Simulation summary

Calculations on intermetallic LiIrGa$_{2}$ (space group Fm$\bar{3}$m) with TASK (remark: not checked against measurements) yield a product of bulk resistivity and electron mean free path, ρ₀λ, for constant mean free path of 8.43 ×10⁻¹⁶ Ω m². Calculations on the gas-phase dissociation AlPhCl⁻ → AlCl⁻ + Ph with ωB97M-V//ωB97X-D3(BJ) (remark: not checked against measurements) yield an E$_{diss}$ at 0 K of 3.60 eV. With RPBE//r²SCAN+rVV10, we obtain for initially bare cubic TaN(100), after adsorbing 1.3 Cl per nm² (0.77 nm² cell) (remark: the starting surface has a lower form) a surface work function of 3.94 eV and a modification-induced work function change, ΔΦ of 1.00 eV. With PBE0-D3(BJ)/SMD//B3LYP-D4, we obtain for the Si–O bond-breaking reaction in the etching of SiO$_{2}$ by aqueous OH⁻ with N(CH$_{3}$)$_{4}$⁺, modeled by the Si(OSiH$_{3}$)F$_{2}$-OSiH$_{3}$ cluster (microsolvated by 3 additional H2O, c(preassociated etchant) = 1 mol/L, associative path) (remark: this method missed its lab check; the change with temperature is unreliable) a log10 of the reaction rate per bond in 1/s from the Eyring equation at 80 °C with the preassociated etchant complex at 1 M of 4.2.